First-principles data

Compound, Space group, Theory, Remark, Enthalpy of mixing ΔH_mix from the Imm2 end members In4GaSb5 and In4AlSb5 [meV/atom]
In8AlGaSb10, Cm, HSE06, doubtful: it includes the strain energy of another functional's geometry, 0.085